First-principles data

DFT-r2SCAN run on a Ga dangling bond (backed by three As) near the interface of HfO2 on GaAs(110), 1.0 Å into the GaAs from interface 1, the upper (110) face of GaAs against HfO2, total charge +1, reaction: Ga-H → bare Ga + H in a nearby bond (remark: one path at one site in one model; the bonds that change differ from those named; only H's modes are counted, with one too many at the saddle; not checked against measurements) finished: zero-point energy of the transition state minus that of the reactant state, with hydrogen = -0.008 eV, zero-point correction to the forward migration or reaction barrier for ²H = -0.005 eV, zero-point shift of the backward barrier, protium = -0.026 eV, ΔZPE‡_rev (D) = -0.019 eV, ΔZPE of reaction for H = 0.019 eV, ΔE_ZPE (reaction, D) = 0.013 eV